Ag2NiPtO4 [Pc] by r2SCAN meta-GGA -> net moment 0.00 μB/atom
MoFeCo2P2 [P-62m], uniaxial strain ε = +3% along [0001] by GGA-PBE -> net moment 0.41 μB/atom
HgCo5O6 [P3m1], at 8 GPa by GGA-PBEsol -> net moment 1.14 μB/atom
PtPdFe2 [P4mm] by DFT-LDA -> net moment 1.53 μB/atom
CaCuCrF6 [P-31c] by r2SCAN meta-GGA -> net moment 0.33 μB/atom
ZnMn2Se4 [Fd-3m] by DFT-LDA -> net moment 0.96 μB/atom
cubic perovskite KNiF3 [Pm-3m], uniaxial strain ε = -1.2% along [110] by mBJ -> net moment 0.00 μB/atom
LuCrB4 [Pbam] by GGA-PBE -> net moment 0.00 μB/atom
SnReSe4 [P2/m], at 0.5 GPa by GGA-PBEsol -> net moment 0.00 μB/atom
TiNbO4 [I-4m2] by GGA-PBE -> net moment 0.10 μB/atom
MnFe2Ni3 [Pmma] by DFT-LDA -> net moment 1.73 μB/atom
NdAu2Sn2 [I4/mmm] by GGA-PBEsol -> net moment 0.71 μB/atom
BiVTe4 [Pmn21] by PBE+D3(BJ) -> net moment 0.17 μB/atom
scacchite (MnCl2) by rev-vdW-DF2 (remark: not the ground state) -> net moment 1.67 μB/atom
NiAs-type FeTe by PW91 -> net moment 0.94 μB/atom
Sr2ZrRuO6 [P4/mmm] by DFT-LDA (remark: doubtful) -> net moment 0.13 μB/atom